Calculations on KPtH3 (P63/mmc) with HISS yield a softest optical mode frequency at q = 0 (negative if unstable) of -937.7 cm⁻¹.
With DSH, we obtain for CaSbO3 (C2/m) (on the lattice of SrSbO3) a calculated smallest direct gap of 3.499 eV.
Calculations on CaHgGe (P63/mmc) with GGA-PBEsol yield a softest optical mode frequency at q = 0 (negative if unstable) of -93.68 cm⁻¹.
Calculations on HgScAlSe2Te2 (C2) with HSE06 hybrid DFT yield a calculated smallest direct gap of 1.978 eV and a harmonic mean of the directional hole effective masses of 1.018 m0.
Calculations on Hf5Ga2Ge3 (R-3m) with MACE-MPA-0 (machine-learned potential) yield a bulk modulus of 93 GPa.
With r2SCAN+D3(BJ), we obtain for tetracyanoethylene (Pm-3m) a formation energy per atom of 0.3 eV per atom.
Calculations on Na2TlInI4 (Imma) with SCAN yield an electron effective mass of 0.47 m0.
With DFT-LDA, we obtain for HfMoS3Te (P3m1) (remark: doubtful: it includes the strain energy of another functional's geometry) a formation energy per atom of -0.9 eV per atom.
With mBEEF, we obtain for Ca2Ag7AuP4 (Pm) (-1.2% (001) biaxial strain) a density of states N(E) averaged over approximately E_F ± 0.4 eV of 0.155 states/eV per atom.
Calculations on dolomite (CaMgC2O6) with optB88-vdW yield a calculated electronic band gap of 5.2 eV.
Calculations on Ni7Li3 (C2/m) with GGA-PBEsol yield a mass density of 6.823 g/cm^3, an average nearest-neighbor distance of 2.393 angstrom, an a-axis lattice constant of 12.32 angstrom, a unit-cell parameter b of 3.534 angstrom, a c-axis length of 4.881 angstrom and a β angle of the conventional unit cell of 98.59 °.
With GGA-PBEsol, we obtain for PtNi7 (P-6m2) (+2.4% biaxial strain parallel to (0001), zero out-of-plane strain) a net magnetization of 0.6 μB per atom.